Simulation summary

HSE06-D3(BJ)//r²SCAN+rVV10 run on dried amorphous SiO2, with strained, exposed Si and 1.4 free OH per nm², reaction O-H* + Ge2H6 → O-GeH3* + GeH4, 1.45 nm² cell (remark: r2SCAN+rVV10 missed its lab check on barriers; one patch of a glass that a learned potential made; the slab has a lower form) finished: activation barrier (from the adsorbed state) = 2.22 eV, transition-state energy (relative to the separated reactants) = 1.54 eV
rev-vdW-DF2//r²SCAN+rVV10 run on Si(100)-2×1:Cl, with a single Cl on every dimer atom, reaction Cl* + PH3 → PH2* + HCl, A = 1.18 nm² per cell (remark: r2SCAN+rVV10 missed its lab check on barriers) finished: activation barrier (from the adsorbed state) = 0.92 eV, transition-state energy (relative to the separated reactants) = 0.78 eV